DFT-LDA run on Pt2PdTe6 [P-31m] (remark: doubtful: it includes the strain energy of another functional's geometry) finished: ΔEf = -0.41 eV atom⁻¹
GAM run on L10 NiPt [P4/mmm], chromium substitutional on platinum (Cr_{Pt}), substitution level 1/16 finished: electronic DOS in a window of about ±0.4 eV centered on the Fermi energy = 1.413 states/eV per atom, near-EF spin polarization = -44.90 %, net magnetic moment of the simulation cell (spin only) = 19.86 μ_B, maximum atom-resolved spin moment = 2.673 μ_B
SOGGA run on MgZrAuIn [F-43m] finished: R at 589 nm = 46.12 %, refractive index at a wavelength of 589 nm = 3.384, k (589 nm) = 2.429, refractive index at a wavelength of 193 nm = 1.126, k (193 nm) = 2.491
r2SCAN meta-GGA run on Y2NiAs2 [P63/mmc], (11-20) surface, 8.1 Å film finished: mean NN distance = 2.613 Å, film thickness (nucleus to nucleus) = 6.324 Å, shortest interatomic distance d_min = 2.283 Å
r2SCAN+rVV10 run on AuAg2Sn [I-4m2] finished: ΔEf = -0.03 eV atom⁻¹
DFT (PBEsol) run on hafnium silicate [I4_1/amd], iridium substitutional on silicon (Ir_{Si}), substitution level 1/8 (remark: doubtful) finished: theoretical largest eigenvalue gap in the neighborhood of the Fermi level = 1.520 eV [experimental value: undoped HfSiO4 (amorphous): band gap 6.0 eV]
HSE06 hybrid DFT run on MgSnSi2O6 [C2/c], (001) surface plane, d_slab = 5.1 Å finished: mean NN distance = 1.684 Å, film thickness (nucleus to nucleus) = 4.263 Å, shortest interatomic distance d_min = 1.574 Å
HSE06 hybrid DFT run on VCuGa2 [P4/mmm], neutral Ga-on-V antisite, 32-atom cell, from the pure elements (remark: doubtful: it includes the strain energy of another functional's geometry) finished: E_form = 3.07 eV
TPSS run on YScTa2Ir4P4 [Pm] (remark: doubtful: it includes the strain energy of another functional's geometry) finished: ΔEf = -0.65 eV atom⁻¹
r2SCAN+D3(BJ)+SOC run on La4YIn5 [P4/mmm], (110) surface plane, d_slab = 8.1 Å (remark: doubtful: the cell's symmetry or starting geometry may have kept it from a lower structure) finished: WF = 3.36 eV
vdW-DF2 run on Ti3Se4 [P63/m], Br substituting for Se (4-fold site), 1 in 16 finished: electronic DOS in a window of about ±0.4 eV centered on the Fermi energy = 0.696 states/eV per atom
r2SCAN meta-GGA run on L21 TiCo2Al, platinum substitutional on cobalt (Pt_{Co}), substitution level 1/16 (remark: doubtful: the average over energy may be far from the value at the Fermi level itself, and can even change the other way) finished: near-EF spin polarization = 85.45 %
PET-MAD-S 1.6 (machine-learned potential) run on Cd3Hg2SeTe4 [Cm] finished: average volume per atom = 34.1 Å3/atom
PET-OMat-S (machine-learned potential) run on Mn2CoAl [P4mm], Fe substituting for Co, 1 in 8 finished: ΔE_sub = 0.43 eV
r2SCAN meta-GGA run on PtCoGe, (010)-oriented film, around 9 Å in thickness, indices relative to the ordered structure's axes, outermost Co exchanged for Ni finished: electronic DOS in a window of about ±0.2 eV centered on the Fermi energy = 0.571 states/eV per atom, near-EF spin polarization = -23.43 %, maximum atom-resolved spin moment = 1.383 μ_B
HSE06 hybrid DFT run on Rb4SSe [P4/mmm], (101) surface, 9.0 Å film finished: EA = 0.97 eV
r2SCAN meta-GGA run on ZnGeN2 [I-42d], (110) surface, 9.6 Å film finished: surface energy = 1.94 J/m^2
DFT (PBEsol) run on Ti13Ni2 [P-1], molybdenum substitutional on titanium (Mo_{Ti}) (next to 3 Ni and 11 Ti), 3.85% Mo doping finished: electronic DOS in a window of about ±0.4 eV centered on the Fermi energy = 1.323 states/eV per atom
DFT (PBEsol) run on Y2PtAg [P4/mmm], (110) surface plane, d_slab = 5.0 Å finished: surface energy = 1.05 J/m^2
r2SCAN meta-GGA run on RbCl2 [I4/mmm] finished: lattice parameter a = 4.525 Å, lattice parameter c = 20.68 Å
r2SCAN+D4 run on Ba5Sr2 [R-3m], (11-20) surface, 3.4 Å film finished: surface energy = 0.40 J/m^2
r2SCAN meta-GGA run on Ga6Al2As7Sb [Pmm2] finished: lattice parameter a = 8.103 Å, length of lattice vector b = 8.104 Å, lattice parameter c = 5.725 Å
r2SCAN+SOC run on CaMgIn [P4/nmm], (100) surface plane, d_slab = 13.3 Å finished: surface energy = 0.79 J/m^2
BEEF-vdW run on ScNiAl4 [P2_1/m] (remark: doubtful: it includes the strain energy of another functional's geometry) finished: ΔEf = -0.50 eV atom⁻¹
DFT (PBEsol) run on LiH2AsOF6 [Imma], magnesium substitutional on lithium (Mg_{Li}), substitution level 1/4 finished: net magnetic moment of the simulation cell (spin only) = 1 μ_B, maximum atom-resolved spin moment = 0.237 μ_B
rVV10 run on Ru2Cl5I [Amm2], tin substitutional on ruthenium (Sn_{Ru}), substitution level 1/8 finished: electronic DOS in a window of about ±0.4 eV centered on the Fermi energy = 0.773 states/eV per atom
DFT (PBEsol) run on La2Ni2SbP [P-6m2] finished: electronic DOS in a window of about ±0.4 eV centered on the Fermi energy = 0.593 states/eV per atom
HSE06 hybrid DFT run on TaRuRhGa [I-4m2], (100) surface, 6.2 Å film (remark: doubtful: it includes the strain energy of another functional's geometry) finished: surface energy = 2.72 J/m^2
r2SCAN meta-GGA run on Ca4Mg4Si3Ge [I4mm] finished: ΔEf = -0.52 eV atom⁻¹
HSE06 hybrid DFT run on monoclinic V6C5 [C2/m] finished: electronic DOS in a window of about ±0.4 eV centered on the Fermi energy = 0.355 states/eV per atom
r2SCAN meta-GGA run on ScIr2Ga4 [R-3m], (0001) surface plane, d_slab = 6.9 Å (remark: doubtful) finished: WF = 4.36 eV
DFT-LDA run on Cu2Ge [P4/nmm], (001) surface plane, d_slab = 11.9 Å (remark: doubtful) finished: electronic DOS in a window of about ±0.2 eV centered on the Fermi energy = 0.391 states/eV per atom